{"compound": "tetragonal Sr6CTeCl6", "space_group": "P4/mmm, No. 123", "method": "DFT (PBEsol)", "ΔHf [eV atom⁻¹]": -1.7}
{"compound": "β-InSe", "space_group": "P63/mmc", "system": "-2% uniaxial strain along [0001]", "method": "r2SCAN+D3(BJ)", "frequency of the lowest Γ-point optical mode (negative values denote imaginary frequencies) [1/cm]": 19.78}
{"compound": "tetragonal RhPtAl2", "space_group": "P4/mmm, No. 123", "method": "vdW-DF2", "elastic Debye temperature θD [K]": 331.1}
{"compound": "Zn2Ge", "space_group": "Fm-3m", "method": "DFT (PBEsol)", "ΔHf [eV atom⁻¹]": 0.1}
{"compound": "orthorhombic TaTi3Co12", "space_group": "Immm, No. 71", "method": "PBEsol+DMFT", "largest long-lived d-shell local moment in the paramagnetic state [μB]": 0.558, "largest instantaneous d-shell magnetic moment [μB]": 1.621, "QP mass enhancement": 1.840}
{"compound": "triclinic FeCo3Pd", "space_group": "P-1, No. 2", "system": "+1.5% uniaxial strain along [010], other dimensions held", "method": "EAM (force field)", "E_strain [meV atom⁻¹]": 2.116, "σ (uniaxial, tension positive) [GPa]": 3.682}
{"compound": "orthorhombic Hf2TiO5", "space_group": "Cmc21, No. 36", "method": "DFT (PBEsol)", "mean atomic volume [Å3/atom]": 13}
{"compound": "orthorhombic Ge2H6O2S", "space_group": "Cmcm, No. 63", "system": "-2.25% uniaxial strain along [010], other dimensions held", "method": "r2SCAN+D3(BJ)", "average electron effective mass [m_e]": 0.76}
{"compound": "rhombohedral Rh2Pd3", "space_group": "R-3m, No. 166", "system": "at 8 GPa", "method": "r2SCAN meta-GGA", "mean atomic volume [Å3/atom]": 14}
{"compound": "rhombohedral TiSHCl", "space_group": "R3m, No. 160", "system": "-1.6% biaxial strain in the (0001) plane", "method": "B1WC", "calculated energy band gap [eV]": 2.3}
{"compound": "ScGaF6", "space_group": "R-3", "method": "GW (G₀W₀@r2SCAN)", "calculated energy band gap [eV]": 11.3}
{"compound": "monoclinic Ba2PtCu", "space_group": "P21/m, No. 11", "method": "PET-OMAD-S (machine-learned potential)", "modulus of rigidity (Hill average) [GPa]": 15.67, "Young's modulus (Voigt–Reuss–Hill average) [GPa]": 40.61, "relative energy E_rel (reference: R3m structure) [meV atom⁻¹]": 3.07, "ν_VRH": 0.296, "aggregate compressional wave velocity VP [km s⁻¹]": 2.662, "shear sound speed (polycrystalline) [km s⁻¹]": 1.434}
{"compound": "monoclinic CrPSe3", "space_group": "C2/m, No. 12", "method": "DFT-LDA", "magnetic moment [μB/atom]": 0.6}
{"compound": "orthorhombic Tl2Ag2SeS", "space_group": "Pmma, No. 51", "method": "r2SCAN meta-GGA", "ΔE relative to the P4mm configuration [meV atom⁻¹]": 2.277}
{"compound": "SO2", "space_group": "Aea2", "system": "-1% uniaxial strain along [010]", "method": "GW (G₀W₀@r2SCAN)", "calculated energy band gap [eV]": 7.0}
{"compound": "tetragonal La4In2O", "space_group": "I4/mmm, No. 139", "method": "HSE06 hybrid DFT", "mean atomic volume [Å3/atom]": 30}